Compound, Case, Functional, Remark, Result
α-cristobalite SiO2(101) with 4.9 single silanols per nm², "etch step (*O)3Si(CF3) + HCl(g) → (*O)2SiCl(CF3) + *OH (HCl breaking the Si-O back bond), 1.63 nm² cell", HSE06-D3(BJ)//r2SCAN+rVV10, -, "calculated initial thin-slab band gap including surface states 7.87 eV; energy of the highest occupied state of the initial slab, referenced to vacuum -9.34 eV; vacuum-referenced lowest unoccupied eigenvalue of the slab prior to the step -1.47 eV; calculated band gap of the thin slab at the transition state, including surface states 7.01 eV; calculated band gap of the thin slab with adsorbed products, including surface states 7.65 eV"
F/Si(100)-(2×1) with F-Si-Si-F dimers, "etch step (*Si)2(*SiF)CF + HF(g) → (*Si)2CHF + *SiF2 (HF breaking the C-Si dimer bond; C in place of the reacting Si atom), 1.18 nm² cell", HSE06-D3(BJ)//r2SCAN+rVV10, "its k-points omit Γ, so the gap may be too wide", "calculated initial thin-slab band gap including surface states 1.84 eV; energy of the highest occupied state of the initial slab, referenced to vacuum -7.14 eV; vacuum-referenced lowest unoccupied eigenvalue of the slab prior to the step -5.30 eV; calculated band gap Eg of the thin slab after reaction (surface states included, any gas-phase product removed) 1.93 eV; E_HOMO − E_vac of the slab (after the step, any gaseous product desorbed) -7.03 eV; vacuum-aligned lowest unoccupied level of the product slab, free of gaseous products -5.10 eV"